Calculated properties

Within r²SCAN+D3(BJ), ordered Ta₂Se₀.₇₅S₀.₂₅ (I4mm) is found to have a crystal density of 12.94 g cm⁻³, a mean nearest-neighbour (NN) spacing of 2.672 angstrom, a cell parameter a of 4.737 angstrom, a c lattice constant of 19.63 angstrom, a mean interatomic distance between selenium and its 5 nearest neighbouring atoms of 2.701 angstrom and a mean interatomic distance between sulfur and its 5 nearest neighbouring atoms of 2.573 angstrom.
Li₄V₄Os₄SnPb₃ (P4̄3m) was studied in DFT-HSE06, where its crystal density equals 11.89 g cm⁻³, its mean nearest-neighbour (NN) spacing equals 2.683 angstrom, its cell parameter a equals 6.231 angstrom, its mean interatomic distance between tin and its 8 nearest neighbouring atoms equals 2.670 angstrom and its mean interatomic distance between lead and its 8 nearest neighbouring atoms equals 2.707 angstrom.
Within DFT-r2SCAN, Nb4MnFe3 (Im-3m) is found to have a crystal density of 8.513 g cm⁻³, a mean nearest-neighbour (NN) spacing of 2.660 angstrom, a mean interatomic distance between manganese and its 8 nearest neighbouring atoms of 2.660 angstrom and a mean interatomic distance between iron and its 8 nearest neighbouring atoms of 2.660 angstrom.
Within DFT-PBEsol, Ba₃Hg₂P₄ (C2/m) is found to have a crystal density of 6.464 g cm⁻³, a mean nearest-neighbour (NN) spacing of 2.743 angstrom, a cell parameter a of 16.64 angstrom, a b-axis length of 4.478 angstrom, a c lattice constant of 6.987 angstrom and a cell angle beta (conventional cell) of 112.4 deg.